Calculated properties

Ag2InGa2Sn3 in C222
functional: PBEsol
remark: doubtful: the cell and its end members may not have kept one structure
energy of mixing from Ag2In3Sn3 and Ag2Ga3Sn3 in the C222 structure: -2.957 meV/atom